DFT results

With DFT (r2SCAN), we obtain for SrBa (P21/m, no. 11) a modulus of rigidity of 6.5 GPa, an elastic modulus of 16.1 GPa, a negative ratio of transverse to axial strain of 0.23, a density of 3.06 g cm⁻³, a bulk modulus of 9.9 GPa and a universal anisotropic index of 2.2.
Calculations on cubic rubidium hexafluorotitanate with DFT (r2SCAN) yield a modulus of rigidity of 8.0 GPa, an elastic modulus of 21.1 GPa, a negative ratio of transverse to axial strain of 0.32, a density of 3.51 g cm⁻³, a bulk modulus of 19.4 GPa and a universal anisotropic index of 0.03. In experiments on Rb2TiF6 (P-3m1), the density is 3.6 g/cm³.
Calculations on CuAuSb3 (P-6c2) with DFT (r2SCAN) yield a modulus of rigidity of 19.9 GPa, an elastic modulus of 54.9 GPa, a negative ratio of transverse to axial strain of 0.38, a density of 9.19 g cm⁻³, a bulk modulus of 71.6 GPa and a universal anisotropic index of 0.32.
With DFT (r2SCAN), we obtain for ZnEuAsF (P4/nmm, no. 129) a modulus of rigidity of 34.5 GPa, an elastic modulus of 87.3 GPa, a negative ratio of transverse to axial strain of 0.26, a density of 6.95 g cm⁻³, a bulk modulus of 60.9 GPa and a universal anisotropic index of 0.36.
With r2SCAN+rVV10, we obtain for IrPCl2 (P3m1, no. 156) a modulus of rigidity of 21.0 GPa, an elastic modulus of 54.5 GPa, a negative ratio of transverse to axial strain of 0.30, a density of 6.09 g cm⁻³, a bulk modulus of 37.1 GPa and a universal anisotropic index of 5.9.
With DFT (r2SCAN), we obtain for YGdO2 (P63/mmc, no. 194) a modulus of rigidity of 52.6 GPa, an elastic modulus of 136 GPa, a negative ratio of transverse to axial strain of 0.29, a density of 6.30 g cm⁻³, a bulk modulus of 106 GPa and a universal anisotropic index of 0.31.
With DFT (r2SCAN), we obtain for ZnPt2PdMg2Sc2 (P-4m2, no. 115) a modulus of rigidity of 39.8 GPa, an elastic modulus of 107 GPa, a negative ratio of transverse to axial strain of 0.35, a density of 8.64 g cm⁻³, a bulk modulus of 115 GPa and a universal anisotropic index of 1.6.
With DFT (r2SCAN), we obtain for Rh4MnY2Ge3 (P-4m2, no. 115) a modulus of rigidity of 42.2 GPa, an elastic modulus of 116 GPa, a negative ratio of transverse to axial strain of 0.37, a density of 8.18 g cm⁻³, a bulk modulus of 146 GPa and a universal anisotropic index of 0.18.
Calculations on LaMgB3O7 (Cmme) with DFT (r2SCAN) yield a modulus of rigidity of 124 GPa, an elastic modulus of 308 GPa, a negative ratio of transverse to axial strain of 0.24, a density of 4.66 g cm⁻³, a bulk modulus of 196 GPa and a universal anisotropic index of 0.16.
Calculations on C4H9N4Sb (P-1, no. 2) with r2SCAN+rVV10 yield a modulus of rigidity of 5.2 GPa, an elastic modulus of 13.4 GPa, a negative ratio of transverse to axial strain of 0.28, a density of 2.12 g cm⁻³, a bulk modulus of 9.7 GPa and a universal anisotropic index of 3.3.
Calculations on GaZnAg2 (Imm2, no. 44) with DFT (r2SCAN) yield a modulus of rigidity of 36.7 GPa, an elastic modulus of 97.8 GPa, a negative ratio of transverse to axial strain of 0.33, a density of 8.97 g cm⁻³, a bulk modulus of 96.0 GPa and a universal anisotropic index of 0.08.
With DFT (r2SCAN), we obtain for Al2NiLa (Cmcm, no. 63) a modulus of rigidity of 45.8 GPa, an elastic modulus of 116 GPa, a negative ratio of transverse to axial strain of 0.26, a density of 5.26 g cm⁻³, a bulk modulus of 80.8 GPa and a universal anisotropic index of 0.52.
Calculations on Ga3Sc10Te3 (P-62m, no. 189) with DFT (r2SCAN) yield a modulus of rigidity of 50.8 GPa, an elastic modulus of 125 GPa, a negative ratio of transverse to axial strain of 0.23, a density of 4.99 g cm⁻³, a bulk modulus of 77.9 GPa and a universal anisotropic index of 0.05.
Calculations on ScPtZnIn (F-43m) with DFT (r2SCAN) yield a modulus of rigidity of 27.5 GPa, an elastic modulus of 76.7 GPa, a negative ratio of transverse to axial strain of 0.39, a density of 9.95 g cm⁻³, a bulk modulus of 121 GPa and a universal anisotropic index of 12.
Calculations on C8H18ClLiN2O4 (Fdd2, no. 43) with r2SCAN+rVV10 yield a modulus of rigidity of 6.5 GPa, an elastic modulus of 17.1 GPa, a negative ratio of transverse to axial strain of 0.31, a density of 1.33 g cm⁻³, a bulk modulus of 13.7 GPa and a universal anisotropic index of 3.3.
Calculations on Co12Li2P7 (P-6, no. 174) with DFT (r2SCAN) yield a modulus of rigidity of 95.3 GPa, an elastic modulus of 246 GPa, a negative ratio of transverse to axial strain of 0.29, a density of 6.72 g cm⁻³, a bulk modulus of 192 GPa and a universal anisotropic index of 0.17.
With DFT (r2SCAN), we obtain for Bi2Zr3Te (Cmcm, no. 63) a modulus of rigidity of 59.9 GPa, an elastic modulus of 148 GPa, a negative ratio of transverse to axial strain of 0.23, a density of 9.15 g cm⁻³, a bulk modulus of 91.7 GPa and a universal anisotropic index of 0.27.
Calculations on Ba2FeScAsO3 (P4/nmm) with DFT (r2SCAN) yield a modulus of rigidity of 48.1 GPa, an elastic modulus of 121 GPa, a negative ratio of transverse to axial strain of 0.26, a density of 5.71 g cm⁻³, a bulk modulus of 82.5 GPa and a universal anisotropic index of 0.27.
Calculations on C2H6O2S (Cmcm, no. 63) with r2SCAN+rVV10 yield a modulus of rigidity of 9.3 GPa, an elastic modulus of 22.9 GPa, a negative ratio of transverse to axial strain of 0.23, a density of 1.59 g cm⁻³, a bulk modulus of 13.8 GPa and a universal anisotropic index of 0.36.
Calculations on CoMoTa2 (P4/mmm, no. 123) with DFT (r2SCAN) yield a modulus of rigidity of 80.3 GPa, an elastic modulus of 215 GPa, a negative ratio of transverse to axial strain of 0.34, a density of 13.7 g cm⁻³, a bulk modulus of 222 GPa and a universal anisotropic index of 0.44.
With r2SCAN+rVV10, we obtain for NaGaCl4 (sodium tetrachlorogallate) (P212121, no. 19) a modulus of rigidity of 8.2 GPa, an elastic modulus of 21.0 GPa, a negative ratio of transverse to axial strain of 0.29, a density of 2.61 g cm⁻³, a bulk modulus of 16.5 GPa and a universal anisotropic index of 0.10.
Calculations on SnZrRu2 (Fm-3m, no. 225) with DFT (r2SCAN) yield a modulus of rigidity of 115 GPa, an elastic modulus of 291 GPa, a negative ratio of transverse to axial strain of 0.27, a density of 10.3 g cm⁻³, a bulk modulus of 209 GPa and a universal anisotropic index of 0.00.
Calculations on La15MgIn4 (P4/mmm) with DFT (r2SCAN) yield a modulus of rigidity of 20.8 GPa, an elastic modulus of 52.2 GPa, a negative ratio of transverse to axial strain of 0.25, a density of 6.48 g cm⁻³, a bulk modulus of 35.4 GPa and a universal anisotropic index of 0.17.
With r2SCAN+U+rVV10, we obtain for FeI2 (iron(II) iodide) (C2/m, no. 12) a modulus of rigidity of 11.3 GPa, an elastic modulus of 28.6 GPa, a negative ratio of transverse to axial strain of 0.27, a density of 5.30 g cm⁻³, a bulk modulus of 18.5 GPa and a universal anisotropic index of 2.0. Experimentally, FeI2 (P-3m1) has a density of 5.32 g/cm³.